| Compound | Space group | System | Functional | Remark | Total magnetic moment per atom [Bohr magnetons per atom] | observed |
|---|---|---|---|---|---|---|
| WReSe4 | P-6m2 | at 2 GPa | MS2 | - | 0.0 | - |
| RbBaMnO<sub>3</sub> | #64 | - | PBE+U | - | 0.7 | - |
| Fe<sub>4</sub>Ni | #166 | - | r²SCAN | - | 2.4 | Fe0.8Ni0.2 (alloy): saturation moment per atom = 2.22 μB |
| iron monoxide | #131 | lattice parameters set to CuO values | GGA-PBE | - | 1.3 | - |
| CuTaCo<sub>2</sub> | #123 | - | WC | - | 0.0 | - |
| TiCrCo<sub>2</sub>B<sub>2</sub> | #189 | - | GGA-PBE | - | 0.2 | - |
| NbZr<sub>2</sub>Mo<sub>3</sub>N<sub>6</sub> | #156 | - | r²SCAN | doubtful | 0.1 | - |
| TbAu₂In | Fm3̄m | - | LDA | - | 1.5 | - |
| antiperovskite Co<sub>3</sub>InN | - | lattice parameters set to Co<sub>3</sub>CdN values | revPBE | - | 0.6 | - |
| VSn<sub>4</sub>S<sub>9</sub>Se | #156 | - | LDA | - | 0.1 | - |
| TiNbCo<sub>4</sub> | #51 | - | r2SCAN+rVV10 | - | 0.9 | - |
| half-Heusler MnNiSb | F-43m | - | vdW-DF-cx | - | 1.3 | saturation moment per atom = 1.31 μB (cubic, low temperature) |
| Al<sub>2</sub>MnCo | #123 | - | GGA-PBE | - | 0.5 | - |
| LaMn<sub>2</sub>Li<sub>3</sub> | #191 | +2.4% uniaxial strain parallel to [1-100] | r²SCAN | - | 0.0 | - |
| Hf<sub>2</sub>Ti<sub>2</sub>VSi<sub>3</sub> | #6 | - | GGA-PBEsol | - | 0.1 | - |
| KMnGaF6 | Imma | - | r²SCAN | - | 0.0 | - |